Computed values

formula, system, functional, remark, "forward activation energy, maximum minimum-to-transition-state rise [eV]", reverse barrier (largest rise from a minimum to a saddle) [eV]
"hydroxylated (101) surface of α-cristobalite SiO2, 4.9 OH nm⁻², all single silanols", "reaction O-Si(nPr)(OMe)2* + H2O → O-Si(nPr)(OH)(OMe)* + MeOH (co-reactant's ligand exchange; following O-H* + Si(nPr)(OMe)3 → O-Si(nPr)(OMe)2* + MeOH; the grafted Si is bonded to one O of the surface), surface supercell of 1.63 nm²", rev-vdW-DF2//r2SCAN+rVV10, r2SCAN+rVV10 missed its lab check on barriers; a higher saddle may lie on the way, 1.32, 1.02